formula & space group & case & method & remark & binding energy (positive if they attract) (Ca_Hf(0) + F_O(+1) → Ca_Hf–F_O(+1)) [eV] \\
\hline
monoclinic hafnium dioxide & P2$_{1}$/c & Ca$_\text{Hf}$-F$_\text{O}$ pair & DFT (r2SCAN) & the host may rearrange around Ca_Hf–F_O(+1); the host may rearrange around Ca_Hf(0) & 0.45 \\